Computed values

According to PBEsol, Mn substituting for Ti in ZrTiAs2 [P63mc] (1 in 8) has a N(E) within ~0.4 eV of EF of 0.469 states/eV per atom, a degree of spin polarisation around EF of 8.88 %, a total magnetic moment per cell of 3.791 μ_B and a highest spin magnetic moment among all atomic sites of 3.364 μ_B.
At the optPBE-vdW level, the Li2RbF3(100) surface [I4/mmm] (5.8 Å film) shows an IP of 6.9 eV.
At the GW (G₀W₀@r2SCAN) level, beryllium diphosphide (BeP2) [C2/c] shows a calculated widest band gap in the vicinity of the Fermi level of 1.609 eV and a calculated energy gap between occupied and unoccupied states of 1.609 eV.
According to PBEsol+DMFT, V substituting for Sn in rock-salt SnTe [Fm-3m] (1 in 16) has a largest long-lived d-shell local moment in the paramagnetic state of 3.206 μ_B and a max. instantaneous d moment of 3.363 μ_B.